Simulation summary

| Compound | Symmetry | Theory | Magnetization M [Bohr magnetons per atom] |
|---|---|---|---|
| TiSeS | Pmn21, orthorhombic | r²SCAN+rVV10 | 0.00 |